Calculated properties

reaction SiF(NHSiH₃)₃ + NH₂OH → SiF(ONH₂)(NHSiH₃)₂ + SiH₃(NH₂) in aqueous solution, undissociated molecules at 1 mol/L in pure water, no explicit solvent
functional: ωB97M-V/SMD//B3LYP-D4
remark: checked against only a few measurements
reaction free energy at 25 °C: -20.9 kJ mol⁻¹
electronic energy of reaction: -18.0 kJ mol⁻¹

reaction HF + Si(NH₂)₃(NHSiF₃) → SiF₃(NH₂) + SiF(NH₂)₃ in aqueous solution, undissociated molecules at 1 mol/L in pure water, no explicit solvent
functional: LC-ωPBE-D3(BJ)/SMD//B3LYP-D4
remark: checked against only a few measurements; the continuum hydrates HF too weakly
reaction free energy at 25 °C: -81.5 kJ mol⁻¹

the aqueous reaction NH2OH + Si(OH)3(NHSiH3) → Si(OH)3(ONH2) + SiH3(NH2), undissociated molecules at 1 mol/L in pure water, no explicit solvent
functional: ωB97M-V/C-PCM//B3LYP-D4
remark: checked against only a few measurements
reaction free energy at 25 °C: -24.6 kJ mol⁻¹

aqueous reaction CH3C(O)OOH + SiF3(Si(SiH3)3) → CH3COOH + SiF3(OSi(SiH3)3), undissociated molecules at 1 mol/L in pure water, no explicit solvent
functional: ωB97M-V/C-PCM//B3LYP-D4
remark: checked against only a few measurements
reaction free energy at 25 °C: -501.0 kJ mol⁻¹

the aqueous reaction HF + GeHF2(SiH3) → GeF3(SiH3) + H2, undissociated molecules at 1 mol/L in pure water, no explicit solvent
functional: ωB97M-V/C-PCM//B3LYP-D4
remark: checked against only a few measurements
reaction free energy at 25 °C: -47.6 kJ mol⁻¹

the aqueous reaction NH3 + GeH2(SiH3)2 → GeH2(NH2)(SiH3) + SiH4, undissociated molecules at 1 mol/L in pure water, no explicit solvent
functional: LC-ωPBE-D3(BJ)/SMD//B3LYP-D4
remark: checked against only a few measurements
reaction free energy at 25 °C: 31.3 kJ mol⁻¹

aqueous reaction H2O + H16Si10 (SMILES [SiH2]1[SiH]2[SiH2][SiH]3[SiH2][SiH]1[SiH2][SiH]([SiH2]2)[SiH2]3) → H16OSi10 (SMILES O[SiH]1[SiH]2[SiH2][SiH]3[SiH2][SiH]([SiH2]2)[SiH2][SiH]1[SiH2]3) + H2, undissociated molecules at 1 mol/L in pure water, no explicit solvent
functional: ωB97M-V/SMD//B3LYP-D4
remark: checked against only a few measurements
reaction free energy at 25 °C: -44.1 kJ mol⁻¹
electronic energy of reaction: -32.3 kJ mol⁻¹

the aqueous reaction Si(OH)3(NHCH3) + H2O → CH3(NH2) + Si(OH)4, undissociated molecules at 1 mol/L in pure water, no explicit solvent
functional: DLPNO-CCSD(T)/CBS//B3LYP-D4 plus ωB97M-V/SMD solvation
remark: checked against only a few measurements
reaction free energy at 25 °C: -51.2 kJ mol⁻¹

aqueous reaction HOOCCOOH + Sn(OH)2(CH3)(OSn(OH)2(CH3)) → Sn(OH)3(CH3) + Sn(OH)2(CH3)(OC(O)(C(O)(OH))), undissociated molecules at 1 mol/L in pure water, no explicit solvent
functional: ωB97M-V/SMD//B3LYP-D4
remark: checked against only a few measurements
reaction free energy at 25 °C: -24.3 kJ mol⁻¹
electronic energy of reaction: -5.2 kJ mol⁻¹

aqueous reaction HF + H8Si4 (SMILES [SiH2]1[SiH2][SiH2][SiH2]1) → SiH2F(SiH2SiH2SiH3), undissociated molecules at 1 mol/L in pure water, no explicit solvent
functional: ωB97M-V/C-PCM//B3LYP-D4
remark: checked against only a few measurements
reaction free energy at 25 °C: -129.6 kJ mol⁻¹

reaction H₂O₂ + GeHF(GeH₃)₂ → H₂O + GeHF(GeH₃)(OGeH₃) in aqueous solution, undissociated molecules at 1 mol/L in pure water, no explicit solvent
functional: ωB97M-V/SMD//B3LYP-D4
remark: checked against only a few measurements
reaction free energy at 25 °C: -367.5 kJ mol⁻¹
electronic energy of reaction: -383.1 kJ mol⁻¹

the aqueous reaction CH3C(O)OOH + Si(SiH3)3(SiH2OH) → CH3COOH + Si(SiH3)3(OSiH2OH), undissociated molecules at 1 mol/L in pure water, no explicit solvent
functional: ωB97M-V/SMD//B3LYP-D4
remark: checked against only a few measurements
reaction free energy at 25 °C: -501.6 kJ mol⁻¹
electronic energy of reaction: -508.7 kJ mol⁻¹

reaction of H₃PO₄ with GaCl₂(NH₂)(H₂O) in aqueous solution to form NH₃ and P(O)(OH)₂(OGaCl₂(H₂O)), undissociated molecules at 1 mol/L in pure water, no explicit solvent
functional: ωB97M-V/C-PCM//B3LYP-D4
remark: checked against only a few measurements
reaction free energy at 25 °C: 18.2 kJ mol⁻¹

reaction H₂O + Sb(OH)₂(OSb(OH)₂) → 2 Sb(OH)₃ in aqueous solution, undissociated molecules at 1 mol/L in pure water, no explicit solvent
functional: ωB97M-V/C-PCM//B3LYP-D4
remark: checked against only a few measurements
reaction free energy at 25 °C: 4.5 kJ mol⁻¹

reaction SiF(SiH₃)₃ + NH₃ → HF + Si(NH₂)(SiH₃)₃ in aqueous solution, undissociated molecules at 1 mol/L in pure water, no explicit solvent
functional: LC-ωPBE-D3(BJ)/SMD//B3LYP-D4
remark: checked against only a few measurements; the continuum hydrates HF too weakly
reaction free energy at 25 °C: 61.0 kJ mol⁻¹

H₂O₂ + Ta(O)(OH)₂(OTa(O)(OH)₂) → Ta(O)(OH)₃ + Ta(O)(OH)₂(OOH) (in water), undissociated molecules at 1 mol/L in pure water, no explicit solvent
functional: ωB97M-V/SMD//B3LYP-D4
remark: checked against only a few measurements
reaction free energy at 25 °C: 22.6 kJ mol⁻¹
electronic energy of reaction: 31.1 kJ mol⁻¹

the aqueous reaction H2SO4 + Ge(OH)3(OSiH3) → S(O)2(OH)(OGe(OH)3) + SiH3(OH), undissociated molecules at 1 mol/L in pure water, no explicit solvent
functional: ωB97M-V/SMD//B3LYP-D4
remark: checked against only a few measurements
reaction free energy at 25 °C: 5.6 kJ mol⁻¹
electronic energy of reaction: 1.0 kJ mol⁻¹

aqueous reaction Si(CH3)3(OSi(CH3)2(OSi(CH3)3)) + H2O → Si(OH)(CH3)3 + Si(CH3)3(OSi(OH)(CH3)2), undissociated molecules at 1 mol/L in pure water, no explicit solvent
functional: LC-ωPBE-D3(BJ)/SMD//B3LYP-D4
remark: checked against only a few measurements
reaction free energy at 25 °C: 10.5 kJ mol⁻¹

reaction Si(NH₂)₃(NHCH₃) + HF → CH₃(NH₂) + SiF(NH₂)₃ in aqueous solution, undissociated molecules at 1 mol/L in pure water, no explicit solvent
functional: ωB97M-V/SMD//B3LYP-D4
remark: checked against only a few measurements; the continuum hydrates HF too weakly
reaction free energy at 25 °C: -103.1 kJ mol⁻¹
electronic energy of reaction: -96.4 kJ mol⁻¹

HF + Si(OH)₃(OSiF₂(OH)) → SiF₃(OH) + Si(OH)₄ (in water), undissociated molecules at 1 mol/L in pure water, no explicit solvent
functional: r2SCAN-D4/SMD//B3LYP-D4
remark: checked against only a few measurements; the continuum hydrates HF too weakly
reaction free energy at 25 °C: -25.7 kJ mol⁻¹

aqueous reaction CH3COOH + Si(OH)3(OSiF(OH)2) → SiF(OH)2(OC(O)(CH3)) + Si(OH)4, undissociated molecules at 1 mol/L in pure water, no explicit solvent
functional: ωB97M-V/SMD//B3LYP-D4
remark: checked against only a few measurements
reaction free energy at 25 °C: 29.6 kJ mol⁻¹
electronic energy of reaction: 31.7 kJ mol⁻¹

reaction SiCl₄ + HF → HCl + SiFCl₃ in aqueous solution, undissociated molecules at 1 mol/L in pure water, no explicit solvent
functional: ωB97M-V/C-PCM//B3LYP-D4
remark: checked against only a few measurements
reaction free energy at 25 °C: -45.4 kJ mol⁻¹

reaction HF + GeH(OH)(SiH₃)₂ → GeHF(OH)(SiH₃) + SiH₄ in aqueous solution, undissociated molecules at 1 mol/L in pure water, no explicit solvent
functional: r2SCAN-D4/SMD//B3LYP-D4
remark: checked against only a few measurements; the continuum hydrates HF too weakly
reaction free energy at 25 °C: -63.2 kJ mol⁻¹

reaction Si(OH)₃(SiH₂CH₃) + H₂O → SiH₃(CH₃) + Si(OH)₄ in aqueous solution, undissociated molecules at 1 mol/L in pure water, no explicit solvent
functional: ωB97M-V/C-PCM//B3LYP-D4
remark: checked against only a few measurements
reaction free energy at 25 °C: -137.5 kJ mol⁻¹

reaction H₂O₂ + GeH₂(OH)(GeH₃) → H₂O + GeH(OH)₂(GeH₃) in aqueous solution, undissociated molecules at 1 mol/L in pure water, no explicit solvent
functional: DLPNO-CCSD(T)/CBS//B3LYP-D4 plus ωB97M-V/SMD solvation
remark: checked against only a few measurements
reaction free energy at 25 °C: -388.4 kJ mol⁻¹

aqueous reaction C8H24O4Si4 (SMILES C[Si]1(C)O[Si](C)(C)O[Si](C)(C)O[Si](C)(C)O1) + H2O → Si(OH)(CH3)2(OSi(CH3)2(OSi(CH3)2(OSi(OH)(CH3)2))), undissociated molecules at 1 mol/L in pure water, no explicit solvent
functional: LC-ωPBE-D3(BJ)/SMD//B3LYP-D4
remark: checked against only a few measurements
reaction free energy at 25 °C: 32.8 kJ mol⁻¹

reaction CH₃C(O)OOH + GeHF₂(GeH₃) → CH₃COOH + GeF₂(OH)(GeH₃) in aqueous solution, undissociated molecules at 1 mol/L in pure water, no explicit solvent
functional: PBE0-D3(BJ)/SMD//B3LYP-D4
remark: checked against only a few measurements
reaction free energy at 25 °C: -382.1 kJ mol⁻¹

reaction CH₃C(O)OOH + SiH₂(GeH₃)₂ → CH₃COOH + SiH(OH)(GeH₃)₂ in aqueous solution, undissociated molecules at 1 mol/L in pure water, no explicit solvent
functional: PBE0-D3(BJ)/SMD//B3LYP-D4
remark: checked against only a few measurements
reaction free energy at 25 °C: -396.4 kJ mol⁻¹

reaction HF + Si(OH)₃(OSiF₃) → SiF₄ + Si(OH)₄ in aqueous solution, undissociated molecules at 1 mol/L in pure water, no explicit solvent
functional: r2SCAN-D4/SMD//B3LYP-D4
remark: checked against only a few measurements; the continuum hydrates HF too weakly
reaction free energy at 25 °C: -15.7 kJ mol⁻¹

reaction SiHF₂(GeH₃) + H₂O → SiHF₂(OH) + GeH₄ in aqueous solution, undissociated molecules at 1 mol/L in pure water, no explicit solvent
functional: r2SCAN-D4/SMD//B3LYP-D4
remark: checked against only a few measurements
reaction free energy at 25 °C: -115.8 kJ mol⁻¹

HF + SiF₃(N(SiH₃)₂) → SiF₄ + SiH₃(NHSiH₃) (in water), undissociated molecules at 1 mol/L in pure water, no explicit solvent
functional: ωB97M-V/C-PCM//B3LYP-D4
remark: checked against only a few measurements
reaction free energy at 25 °C: -51.4 kJ mol⁻¹

the aqueous reaction HF + SiH(OH)2(SiH3) → SiF(OH)2(SiH3) + H2, undissociated molecules at 1 mol/L in pure water, no explicit solvent
functional: r2SCAN-D4/SMD//B3LYP-D4
remark: checked against only a few measurements; the continuum hydrates HF too weakly
reaction free energy at 25 °C: -134.8 kJ mol⁻¹